Calculated properties

Within HSE, the point defect H_As in cubic AsB (No. 216) is found to have a distance from the H atom to its nearest neighbour, B (charge +1) of 1.21 Å, a displacement of the H atom from the lattice site (charge +1) of 0.89 Å, a distance from the H atom to its nearest neighbour, B (charge 0) of 1.19 Å, a displacement of the H atom from the lattice site (charge 0) of 0.97 Å, a distance from the H atom to its nearest neighbour, B (charge -1) of 1.19 Å and a displacement of the H atom from the lattice site (charge -1) of 0.93 Å.

The reaction Zr* + F* + Zn(C2H5)2(g) → Zr(C2H5)* + ZnF(C2H5)(g) at the added Zr atom (originally bonded to 6 F) on β-ZrF4(100) with one added ZrF4 unit (1.54 nm² cell) was studied in rev-vdW-DF2//r2SCAN+rVV10 (remark: not checked against measurements), where its reaction energy of the ligand's uptake equals 0.80 eV.

Within r2SCAN-D4//ωB97X-D3(BJ), the gas-phase dissociative ionization e⁻ + InMe2(SMe) → InMe2 + SMe⁺ + 2 e⁻ (remark: not checked against measurements) is found to have a thermochemical threshold energy at 0 K of 12.08 eV.

Within a mean-field microkinetic model on RPBE//rev-vdW-DF2 (worse than guessing on published processes), thermal atomic layer deposition of iridium from [Ir(C2H4)2(acac)] and SiH4 on the Ir(111) surface (doses: 10 Pa for 2 s then 100 Pa for 10 s, with 5 s purges, acac: acetylacetonate) (remark: this model missed its lab check; the model has no sink for the precursor's carbon, so any that stays limits growth; no growth of Ir, with solid Ir3Si5 favoured; that may be false, as this functional puts deposition too far uphill) is found to have a net Ir growth per cycle (100 °C) of 0.00 atoms/nm² and a net Ir growth per cycle (200 °C) of 0.00 atoms/nm².

Within r²SCAN, the (V_In–Al_Ga) defect complex in GaInO4Zn (No. 10) (q = -3 defect on the In lattice site with d(In–O) = 2.15–2.21 Å (×6), Ga/Zn row-ordered model) (remark: such values missed their lab check) is found to have an initial-state O 1s binding-energy shift from the perfect crystal (one atom 1.2 Å from the defect's centre) of -2.05 eV, an initial-state O 1s binding-energy shift from the perfect crystal (one atom 1.9 Å from the defect's centre) of -1.06 eV, an initial-state O 1s binding-energy shift from the perfect crystal (one atom 2.8 Å from the defect's centre, the lower in value of 2 sorts there) of -1.94 eV, an initial-state O 1s binding-energy shift from the perfect crystal (one atom 2.8 Å from the defect's centre, the higher in value of 2 sorts there) of -1.72 eV, an initial-state O 1s binding-energy shift from the perfect crystal (one atom 3.0 Å from the defect's centre) of -0.95 eV and an initial-state O 1s binding-energy shift from the perfect crystal (one atom 3.1 Å from the defect's centre) of -0.97 eV.

Within HSE, extra H atom at an interstitial site near the amorphous SiO2/amorphous InGaZnO4 interface (z = 0.3 Å into a-SiO2 (z = 0 at interface 2), nearest bonded atoms 1 O at q = +1, 1 In and 1 Zn at q = -1) (remark: one site in one model; its depth differs with its charge) is found to have a net spin moment (charge state +1) of 0.00 μB, a length of the H atom's shortest bond, to O (charge state +1) of 0.986 Å and an intrinsic atomic orbital (IAO) charge of the H atom (charge state +1) of 0.39 e.

(cyclopentadienyl)tris(dimethylamido)hafnium adsorbed on a full inhibitor layer of HCOOH (bound by HCOOH + OH* → CHO2* + H2O; 4.1 per nm²), less one molecule per cell, on amorphous SiO2 with 4.1 OH per 100 Å² of surface (surface cell area 1.45 nm², p = 10 Pa) was studied in transition-state theory on ωB97M-V//r2SCAN+rVV10 (remark: not checked against measurements; one patch of a glass that a learned potential made; the slab has a lower form; with estimated vibrations), where its log10 of the equilibrium fractional coverage by the intact molecule, ignoring reactions (250 °C) equals -5.0.

Within GGA-PBEsol, vacant O site in a stack of non-crystalline Al2O3 between W(110) contacts (distance to the outermost electrode plane 1.4 Å, interface 1, neighbours: 1 Al, 3 W, sheet density 8.8×10¹³ cm⁻²) (remark: one site in one model; not checked against measurements) is found to have a formation energy at the electrode's Fermi level (against O2 molecules) of 4.46 eV and a scavenging energy to move this site's O into the electrode (negative if favourable) (between the electrode's inner atoms) of 4.54 eV.

The (B_Ga–B_Ga) defect complex in GaN (charge +1, spin 1/2, about C1 symmetry, nucleus: Ga with 4 N at 1.91 to 2.01 Å, 2.01 Å from the atom with the most spin) was studied in DD-PBE0 on HSE06 geometries (remark: the isotropic part lacks core polarization), where its isotropic ⁶⁹Ga hyperfine coupling a equals -85.4 MHz and its axial ⁶⁹Ga hyperfine coupling b (A∥ = a + 2b) equals -2.77 MHz.

The etch step *W + *Br → WBr(g) (the W is an adatom, and takes Br from the terrace) on (110) surface of tungsten carrying 0.9 Br per nm² on the terrace (1.13 nm² surface cell) was studied in rev-vdW-DF2//r2SCAN+rVV10 (remark: not checked against measurements; a higher saddle may lie on the way; the open-shell product is less sure), where its overall barrier (largest rise from any state to a later one, desorption included) equals 7.56 eV.

Within ωB97X-D3(BJ) (ωB97X-V for some structures), the formation of Ni(CH3N(CH3)CHCH(CH3)O)(dmap) and H2 from Ni(dmap)2 and atomic hydrogen by gas-phase abstraction (dmap: 1-dimethylamino-2-propoxide) (remark: spin-contaminated) is found to have a reaction entropy at 298 K and 1 bar of 55.9 J/(mol K) and a zero-point contribution to the reaction enthalpy of -15.6 kJ/mol.

Within rev-vdW-DF2, Ru3 cluster adsorbed on clean alpha-Al2O3(0001) (lowest-energy geometry found, no chemical reaction with the support) (remark: the same calculation in r2SCAN+rVV10 missed its lab check; the flat form isn't level) is found to have a binding energy per atom against isolated adatoms (positive if bound) of 1.85 eV, an energy to detach one atom as an isolated adatom of 2.59 eV, an energy per atom relative to the bulk metal of 3.27 eV and a binding energy per atom against free atoms (positive if bound) of 3.89 eV.